First-principles data

triclinic K2Zn(NH2)4 (potassium tetraamidozincate) (P-1) by HSE06 => computed minimum direct band gap 3.63 eV
orthorhombic gadolinium indate by HSE06 => computed minimum direct band gap 4.23 eV, computed band gap including spin-orbit coupling 4.23 eV
stannite-type CZTS by HSE06 => computed minimum direct band gap 1.26 eV, theoretical density 4.52 g/cm^3, decomposition energy ΔEd (compound minus competing phases) -15 meV/atom [lab value: density 4.54 g/cm³ (kesterite, powder, measured density, not X-ray, direct density measurement)]
spinel Y2CdS4 by HSE06 => computed minimum direct band gap 2.11 eV, theoretical density 3.91 g/cm^3, decomposition energy ΔEd (compound minus competing phases) -1 meV/atom [lab value: density 3.94 g/cm³ (spinel, calculated from X-ray cell)]
monoclinic CuGa3As2Te2 (C2) by HSE06 => computed minimum direct band gap 0.93 eV
tetragonal Na2LiUO4 (I4/mmm) by HSE06 => computed minimum direct band gap 3.66 eV
orthorhombic YScSe3 (Cmcm) by r²SCAN+rVV10 => computed minimum direct band gap 0.95 eV
tetragonal Tl2CdSiTe4 (I-42m) by HSE06 => computed minimum direct band gap 1.06 eV
orthorhombic Ga2SiO5 (Pnnm) by HSE06 => computed minimum direct band gap 5.40 eV
orthorhombic YBiTe (Pnma) by HSE06 => computed minimum direct band gap 0.97 eV
triclinic MnIn2F6 (P-1) by HSE06+D3 => computed minimum direct band gap 3.90 eV, computed band gap including spin-orbit coupling 3.65 eV, theoretical density 5.35 g/cm^3, decomposition energy ΔEd (compound minus competing phases) 22 meV/atom
orthorhombic SnTe (tin telluride) (Pnma) by r²SCAN+rVV10 => computed minimum direct band gap 0.76 eV [lab value: SnTe (NaCl type, Fm-3m): band gap 0.18 eV (at L)]